Simulation summary

Within transition-state theory on RPBE//r2SCAN+rVV10, the reaction Ta-O-H* + GaMe3 → Ta-O-GaMe2* + CH4 (next cycle's ligand exchange; following O-H* + TaCl5 → O-TaCl4* + HCl and then O-TaCl4* + H2O → O-TaCl3(OH)* + HCl and then O-TaCl3(OH)* + H2O → O-TaCl2(OH)2* + HCl and then O-TaCl2(OH)2* + H2O → O-TaCl(OH)3* + HCl and then O-TaCl(OH)3* + H2O → O-Ta(OH)4* + HCl; the grafted Ta is bonded to one O and one OH of the surface) on α-cristobalite SiO2(101) surface with 4.9 single silanol groups/nm² (1.63 nm² cell) (remark: r2SCAN+rVV10 missed its lab check on barriers; other bonds change too) is found to have a base-10 logarithm of the forward reaction rate (s⁻¹ per vacant site) for the gaseous reactant at 1 Torr and 100 °C of -10.2, a base-10 logarithm of the forward reaction rate (s⁻¹ per vacant site) for the gaseous reactant at 1 Torr and 200 °C of -8.2, a base-10 logarithm of the forward reaction rate (s⁻¹ per vacant site) for the gaseous reactant at 1 Torr and 300 °C of -6.8 and a base-10 logarithm of the forward reaction rate (s⁻¹ per vacant site) for the gaseous reactant at 1 Torr and 400 °C of -5.9.